First-principles data

LDA gives ordered AlAs0.25Sb0.75 (space group P-4m2) (+2% uniaxial strain along [100], other dimensions held) a calculated band gap of 0.80 eV.